First-principles data

Formula; System; Theory; Remark; Result
SiH3SiH2 adsorbed on a Co/Si-terminated CoSi(100) slab already carrying 3.2 Me-amd per nm²; 1.56 nm² cell, Me-amd: N,N'-dimethylacetamidinate; r2SCAN+rVV10//rev-vdW-DF2; "the same calculation in rev-vdW-DF2 missed its lab check on clean surfaces; the layer has a lower arrangement that the search missed; the slab's lower magnetic state isn't used"; ΔE_form (ref. SiH4(g) and H2(g)) -0.80 eV
SiHCl adsorbed on Rh(100); -; RPBE//rev-vdW-DF2; the same calculation in rev-vdW-DF2 missed its lab check; formation energy referenced to gas-phase SiH4, HCl and H2 -1.93 eV
CH3O adsorbed on Ir(211) precovered with 1.6 (MeCp) per nm²; 1.82 nm² cell; rev-vdW-DF2; this method missed its lab check on clean surfaces; formation energy referenced to gas-phase CH4, H2O and H2 0.39 eV
V_O near the a-Al2O3/1L-WSe2 interface; in a-Al2O3, 1.7 Å from interface 1, site bonded to 3 Al, E_F at the monolayer WSe2 VBM, referenced to molecular O2; HISS; "one site in one model; not checked against measurements"; "ΔE_f, charge state +1 5.64 eV; ΔE_f, charge state 0 5.58 eV"